First-principles data

r2SCAN ΔSCF on r2SCAN+rVV10 geometries run on bare cubic TaN(100), distorted, surface Ta atom (bonded to 5 N, and to F of the adsorbate; 0.5 Å below the adsorbate-free surface's top heavy atom; one of 4 alike) beside reacted SF6 (split into F2S (on Ta) and 4 × F (on Ta)), coverage 0.65 per nm² (remark: its lab check passed, but had no case like this; the thin slab distorts; the surface is metastable, as it has a lower form; the slab is probably too thin, so it may be 0.4 eV off; its calibration, in a metal, may not carry over; other products may be lower) finished: Ta 4f7/2 binding energy (referenced to the Fermi level, calibrated to one measured line) = 24.34 eV